Calculations on LiTaO2 (P6_3/mmc, no. 194) with r2SCANh yield a calculated direct gap Eg^dir of 2.69 eV, a calculated energy gap including spin-orbit interaction of 2.46 eV, a theoretical density of 9.69 g/cc and an E_compound − E_competing phases of -34 meV atom⁻¹. With HSE06 hybrid DFT, we obtain for Li2MnSnSe4 (I-4) a calculated direct gap Eg^dir of 2.55 eV. With r2SCAN+U, we obtain for grattarolaite (Fe3O3(PO4)) (R3m, no. 160) a calculated direct gap Eg^dir of 2.76 eV. Calculations on Cs2CeCl6 (cesium hexachlorocerate(IV)) (P-3m1, no. 164) with r2SCAN meta-GGA yield a calculated direct gap Eg^dir of 1.86 eV.